DFT results

r²SCAN+rVV10 run on In2Se3-tet on MgPSe3 finished: E_bind = 11.77 meV/Å^2, d_int = 3.609 Å, interface dipole = 0.029 eV
r²SCAN+rVV10 run on BiI3 on In2Se3-oct finished: E_bind = 10.63 meV/Å^2, d_int = 3.596 Å, interface dipole = -0.092 eV
r²SCAN+rVV10 run on PtSeS on BiOBr finished: E_bind = 12.48 meV/Å^2, d_int = 3.422 Å, interface dipole = 0.073 eV
r²SCAN+rVV10 run on HfS2 on WTeS finished: E_bind = 15.69 meV/Å^2, d_int = 3.335 Å, interface dipole = 0.019 eV
r²SCAN+rVV10 run on In2Se3-oct on ZrSe3 (remark: unreliable, as it has next to no gap) finished: E_bind = 14.56 meV/Å^2, d_int = 3.503 Å, interface dipole = 0.313 eV
r²SCAN+rVV10 run on vertical CdPSe3/MoSe2 heterostructure of monolayers finished: E_bind = 14.80 meV/Å^2, d_int = 3.537 Å, interface dipole = -0.035 eV
r²SCAN+rVV10 run on vertical BiTeCl/WTe2 heterostructure of monolayers (remark: unreliable, as it has next to no gap) finished: E_bind = 12.19 meV/Å^2, d_int = 3.545 Å, interface dipole = 0.085 eV
r²SCAN+rVV10 run on vertical GaSe/GaGeTe heterostructure of monolayers finished: E_bind = 12.19 meV/Å^2, d_int = 3.731 Å, interface dipole = -0.016 eV
r²SCAN+rVV10 run on PtSTe on In2Se3-oct (remark: unreliable, as it has next to no gap) finished: E_bind = 14.71 meV/Å^2, d_int = 3.554 Å, interface dipole = -0.358 eV
r²SCAN+rVV10 run on vertical BiITe/ZrNCl heterostructure of monolayers finished: E_bind = 11.20 meV/Å^2, d_int = 3.577 Å, interface dipole = 0.063 eV
r²SCAN+rVV10 run on vertical MoSSe/antimonene heterostructure of monolayers finished: E_bind = 13.85 meV/Å^2, d_int = 3.699 Å, interface dipole = 0.002 eV
r²SCAN+rVV10 run on vertical Mo0.5W0.5S2/PtTeSe heterostructure of monolayers finished: E_bind = 16.11 meV/Å^2, d_int = 3.387 Å, interface dipole = -0.035 eV